Computed values

HfRaO3 (Pm-3m, #221), substitutional K impurity at the Ra site, sublattice concentration 1/8
functional: PBEsol
theoretical largest E_g near the Fermi energy: 3.694 eV
theoretical energy separation between the highest filled and lowest empty states: 0.000 eV

ZnSc4MgO8 (R3m, #160), substitutional In impurity at the Zn site, sublattice concentration 1/4
functional: HSE06
theoretical largest E_g near the Fermi energy: 3.911 eV
theoretical energy separation between the highest filled and lowest empty states: 0.849 eV
total spin moment per cell: 1 Bohr magnetons
maximum spin magnetic moment on a single atom: 0.178 Bohr magnetons

Zr3S4Se2 (P-3m1, #164)
functional: HSE06+D3(BJ)
theoretical largest E_g near the Fermi energy: 1.308 eV
theoretical energy separation between the highest filled and lowest empty states: 1.308 eV

LaY2Lu3O9 (Cm)
functional: DD-PBE0+SOC
theoretical largest E_g near the Fermi energy: 5.888 eV
theoretical energy separation between the highest filled and lowest empty states: 5.888 eV

coesite (SiO2) (C2/c, #15)
functional: M08-HX
theoretical largest E_g near the Fermi energy: 10.44 eV
theoretical energy separation between the highest filled and lowest empty states: 10.44 eV
experiment: SiO2 (phase not stated): band gap = 9.0 eV (300 K)

Mo3WS3Te5 (Pm, #6), neutral Mo vacancy defect (site 3 of 3), 24 atoms per supercell
functional: HSE06
theoretical largest E_g near the Fermi energy: 0.539 eV
theoretical energy separation between the highest filled and lowest empty states: 0.539 eV

Be2BO3F (R-3c, #167), substitutional Sn impurity at the B site, sublattice concentration 1/6
functional: r2SCAN+D3(BJ)
theoretical largest E_g near the Fermi energy: 3.878 eV
theoretical energy separation between the highest filled and lowest empty states: 1.284 eV

Na3Mg2BiO6 (C2/m), neutral Li interstitial, 36-atom cell
functional: DD-r2SCANH
theoretical largest E_g near the Fermi energy: 2.749 eV
theoretical energy separation between the highest filled and lowest empty states: 2.018 eV
total spin moment per cell: 1 Bohr magnetons
maximum spin magnetic moment on a single atom: 0.162 Bohr magnetons

V2O5 (C2/m, #12), substitutional Cl impurity at the O site (3-fold site), sublattice concentration 1/20
functional: HSE06
theoretical largest E_g near the Fermi energy: 1.624 eV
theoretical energy separation between the highest filled and lowest empty states: 1.589 eV
total spin moment per cell: 1 Bohr magnetons
maximum spin magnetic moment on a single atom: 0.840 Bohr magnetons
experiment: V2O5 (Pmmn): band gap = 2.17 eV (n-type, bulk oxide)

Ag3AsS4 (I-42m), Bi substituting for S, 1 in 32
functional: DSH
theoretical largest E_g near the Fermi energy: 1.148 eV
theoretical energy separation between the highest filled and lowest empty states: 1.148 eV
total spin moment per cell: 1 Bohr magnetons
maximum spin magnetic moment on a single atom: 0.346 Bohr magnetons

SrO2 (Cmcm, #63), substitutional Ba impurity at the Sr site, x_Ba = 12.5%
functional: WC
theoretical largest E_g near the Fermi energy: 2.827 eV
theoretical energy separation between the highest filled and lowest empty states: 2.827 eV

BaSi2TeO8 (C2/m, #12)
functional: HSE06
theoretical largest E_g near the Fermi energy: 4.623 eV
theoretical energy separation between the highest filled and lowest empty states: 4.623 eV

InBi2Sb3Te9 (P3m1, #156)
functional: HSE06+D3(BJ)
theoretical largest E_g near the Fermi energy: 0.434 eV
theoretical energy separation between the highest filled and lowest empty states: 0.434 eV

CdCN2 (R-3m, #166)
functional: rSCAN
theoretical largest E_g near the Fermi energy: 2.581 eV
theoretical energy separation between the highest filled and lowest empty states: 2.581 eV

Ba5Bi2OSe (P4/mmm)
functional: AM05
theoretical largest E_g near the Fermi energy: 0.511 eV
theoretical energy separation between the highest filled and lowest empty states: 0.511 eV

ZnCd3Se2Te2 (Pmm2, #25), neutral Cd vacancy defect (site 3 of 3), 32 atoms per supercell
functional: HSE06
theoretical largest E_g near the Fermi energy: 1.436 eV
theoretical energy separation between the highest filled and lowest empty states: 1.436 eV

CdAg2SiSeTe3 (Cm, #8)
functional: mBEEF
theoretical largest E_g near the Fermi energy: 0.672 eV
theoretical energy separation between the highest filled and lowest empty states: 0.672 eV

V5O12 (P1, #1)
functional: r2SCAN0
theoretical largest E_g near the Fermi energy: 3.705 eV
theoretical energy separation between the highest filled and lowest empty states: 3.705 eV
maximum spin magnetic moment on a single atom: 0.793 Bohr magnetons

KInTe2 (I4/mcm)
functional: HSE06
theoretical largest E_g near the Fermi energy: 1.817 eV
theoretical energy separation between the highest filled and lowest empty states: 1.817 eV

kesterite ZnAg2GeSe4
functional: r2SCANh
theoretical largest E_g near the Fermi energy: 1.276 eV
theoretical energy separation between the highest filled and lowest empty states: 1.276 eV

Ag2Ga2STe3 (C2), As substituting for Te (site 1 of 2), 1 in 12
functional: HISS
theoretical largest E_g near the Fermi energy: 0.842 eV
theoretical energy separation between the highest filled and lowest empty states: 0.719 eV
total spin moment per cell: 1 Bohr magnetons
maximum spin magnetic moment on a single atom: 0.340 Bohr magnetons

CdLaCsTe3 (Cmcm, #63), substitutional Br impurity at the Te site (4-fold site), sublattice concentration 1/18
functional: LDA
theoretical largest E_g near the Fermi energy: 1.503 eV
theoretical energy separation between the highest filled and lowest empty states: 0.000 eV

AlGaScN3 (Cmc21, #36)
functional: B3LYP
theoretical largest E_g near the Fermi energy: 4.608 eV
theoretical energy separation between the highest filled and lowest empty states: 4.608 eV

ZrCs2O3 (Cmcm, #63), substitutional Ta impurity at the Zr site, sublattice concentration 1/6
functional: HSE06
theoretical largest E_g near the Fermi energy: 5.210 eV
theoretical energy separation between the highest filled and lowest empty states: 0.000 eV